Simulation summary

At the rev-vdW-DF2 level, SiHCl3 adsorbed on Ir(111), with a quarter layer of O in fcc hollows (2×2) (coverage 0.98 per nm², intact) (remark: partly dissociated, with a bond stretched by over 18%; at best metastable, as a reacted form is lower in r2SCAN+rVV10) shows a d_min(Si_ads-Ir_surf) of 2.36 angstrom.
According to rev-vdW-DF2, SiH3 adsorbed on Si-terminated IrSi(011) (axes b < a < c) precovered with 3.2 (Cp) per nm² (1.57 nm² cell) has a d_min(Si–Ir), adsorbate Si to surface Ir of 2.34 angstrom, a d_min(H–Ir), adsorbate H to surface Ir of 1.72 angstrom and a largest Si-H bond length inside the adsorbate of 1.78 angstrom.